compound; space group; theory; result
orthorhombic KVOF3; No. 62; r2SCAN+U shifted to the HSE06 gap; "lowest photon energy with direct absorption coefficient α_dir ≥ 1 μm⁻¹ 4.37 eV; calculated excess of the optical onset over the energy gap 0.00 eV; lowest photon energy with direct absorption coefficient α_dir ≥ 10 μm⁻¹ 6.88 eV; direct absorption coefficient at 589 nm 0.00 per μm; ideal solar cell efficiency for a 0.5 μm thick absorber with direct absorption only 0.0 %"
rhombohedral YNi2Ge; No. 166; DFT (r2SCAN); "closest Ni–Ge contact distance 2.38 Å; closest Y–Ni contact distance 2.79 Å"